DFT results

In2Ga3Sb5 (I-4m2) / SevenNet-l3i5 (machine-learned potential) / frequency of the lowest Γ-point optical mode (negative values denote imaginary frequencies) 30.34 cm⁻¹
Cu2SiS3 (No. 44), (010)-plane biaxial strain: -1.5% / r2SCAN+rVV10 / strain energy per atom 4.133 meV/atom / direction-averaged in-plane stress σ_ip (positive for tension) -2.595 GPa
Al2BaC2 (No. 164) / PBEsol / heat of formation 0.0 eV per atom
TiAg3LiSeS3 (No. 160) / PBEsol+U / electron effective mass 0.88 m0
SnCaNa2Cl6 (No. 146) / HSE06 / theoretical density 2.507 g/cm³ / ⟨d_NN⟩ 2.772 Å / lattice parameter a 7.101 Å / c 19.00 Å / average of the 6 shortest interatomic distances from the Ca site 2.762 Å
ordered Cs0.5K0.5Li2As0.5P0.5 (No. 25) / PBEsol+D3(BJ) / theoretical min. direct gap 0.884 eV
Sn2Si2CGe3 (No. 38) / PBEsol / bulk modulus K 74 GPa
rock-salt CaO (Fm-3m) / r2SCAN / heat of formation -3.2 eV per atom; vs experimental value: formation enthalpy -151.9 kcal/mol (rock-salt, 298 K)
Al3InN2PAs (P1) / r2SCAN / theoretical density 4.215 g/cm³ / ⟨d_NN⟩ 2.079 Å / lattice parameter a 5.052 Å / unit-cell parameter b 5.195 Å / c 6.038 Å / average nearest-neighbor distance around In (CN = 2) 2.245 Å
SnPb3O6 (No. 148), pressure: 6 GPa / PBEsol0 / theoretical min. direct gap 3.820 eV
PtW3Hf2 (No. 166) / r2SCAN (remark: without LO-TO splitting) / highest phonon wavenumber at q = 0 (without LO–TO splitting) 253 cm⁻¹
ordered Pt3Si1.5Ge0.5 (No. 12) / PBEsol / bulk modulus K 214 GPa
Ge2SnSSe2 (No. 107) / HSE06 / theoretical energy band gap 0.7 eV
ordered Si0.5Ge0.5 (No. 156), pressure: 1.5 GPa / HSE06 / theoretical energy band gap 1.0 eV; vs experimental value: Si0.5Ge0.5 (alloy, amorphous): optical gap 1.45 eV (film, hydrogenated a-Si,Ge:H, about 50 at.% Ge, glow discharge, Tauc plot)
Bi2O2Te (I4/mmm), -0.8% biaxial strain in the (001) plane / TPSS / density of electronic states g(E) within roughly 0.2 eV on either side of the Fermi level 0.058 states/eV per atom / strain energy per atom 1.443 meV/atom / direction-averaged in-plane stress σ_ip (positive for tension) -1.377 GPa
InFeVBr6 (P312) / r2SCAN (remark: not the ground state; doubtful: the run may have ended in a false, metastable or unconverged electronic or spin state) / frequency of the lowest Γ-point optical mode (negative values denote imaginary frequencies) -360.5 cm⁻¹
Sr2CdO2Br2 (C2/m) / WC / shear modulus (VRH average) 18.31 GPa / aggregate Young's modulus Y (VRH) 48.50 GPa / Voigt-Reuss-Hill Poisson ratio ν_VRH 0.324 / isotropic aggregate V_P 3.748 km s⁻¹ / polycrystalline shear wave velocity 1.912 km s⁻¹
ZrSc3As2 (No. 115), constrained to the Sc3ZrSb2 lattice / r2SCAN / ρ_0λ along c 58.01 10⁻¹⁶ Ω m²
ordered Rb0.5Na0.5MgP (No. 99) / PBEsol+D3(BJ) / electron effective mass 0.20 m0
MoGeO2 (No. 12) / LDA / frequency of the lowest Γ-point optical mode (negative values denote imaginary frequencies) 80.59 cm⁻¹
PtPdSe4 (C2/m), +0.75% biaxial strain in the (100) plane / r2SCAN+D3(BJ) / distance from platinum to the furthest atom in its first coordination sphere 2.520 Å / out-of-plane strain ε_⊥ for the (100) orientation -1.169 %
RhIrTiMg (No. 216) / BEEF-vdW / heat of formation -0.8 eV per atom
In2Ir2B (No. 71) / LDA / heat of formation -0.2 eV per atom
GaIn2PAs2 (No. 119) / PBEsol / frequency of the lowest Γ-point optical mode (negative values denote imaginary frequencies) 56.72 cm⁻¹ / direction-averaged lattice contribution to the thermal conductivity at 300 K 21.75 W/mK / κ_L (⊥ c, 300 K) 23.53 W/mK / c-axis κ_lat at 300 K 18.19 W/mK / lattice thermal conductivity (κ_xx + κ_yy + κ_zz)/3 at 300 K with one isotope per element 21.85 W/mK
Co4Si (No. 87), ε_[001] = -1.5%, uniaxial / PBEsol / density of electronic states g(E) within roughly 0.2 eV on either side of the Fermi level 1.314 states/eV per atom / electron spin polarization in an energy window around E_F -43.59 % / max. atomic spin moment m_s 1.072 μ_B / strain energy per atom 1.330 meV/atom / uniaxial normal stress (compression negative) -2.871 GPa
ScFrO2 (No. 194) / HSE06 / atomic volume 17 Å³ per atom
AlGaZnNi (No. 216) / r2SCAN / theoretical density 6.909 g/cm³ / ⟨d_NN⟩ 2.583 Å / lattice parameter a 5.965 Å / average of the 8 shortest interatomic distances from the Zn site 2.583 Å
TlRb2I3 (No. 71), (001) biaxial strain, ε_∥ = +1.5%, ε_⊥ = 0 / LAK / theoretical energy band gap 3.8 eV
Cu2AgSbTe4 (No. 121), (110) biaxial strain, ε_∥ = +1.5%, ε_⊥ = 0 / MACE-MPA-0 (machine-learned potential) / strain energy per atom 3.843 meV/atom / direction-averaged in-plane stress σ_ip (positive for tension) 1.305 GPa
ordered Cd0.5Zn0.5Te (No. 25), (001)-plane biaxial strain: -1% / PET-OMat-S (machine-learned potential) / strain energy per atom 0.962 meV/atom / direction-averaged in-plane stress σ_ip (positive for tension) -0.474 GPa
half-Heusler BiPtLa / r2SCAN / heat of formation -1.2 eV per atom
InBSb2 (No. 115) / r2SCAN / theoretical density 5.934 g/cm³ / ⟨d_NN⟩ 2.523 Å / lattice parameter a 4.105 Å / c 12.26 Å / average of the 4 shortest interatomic distances from the B site 2.389 Å